Calculated properties

When a neutral V_Hf center (next to 6 Hf, 4 Ni and 5 Si) in NiPdHf3Si3 in #38 (48-atom cell, from the pure elements) is calculated with r²SCAN, the formation energy is 3.88 eV.
When a neutral Ag_i center in In4CuAg in #69 (24-atom cell, from the pure elements) is calculated with GGA-PBEsol, the formation energy is 0.36 eV.